Simulation summary

Compound & System & Method & DOS within ~0.2 eV of EF [states/eV per atom] & Average Fermi velocity [10⁵ m/s] \\
\hline
TiAl3-type InPd3 & pressurized to 5 GPa & AM05 & 0.425 & 6.174 \\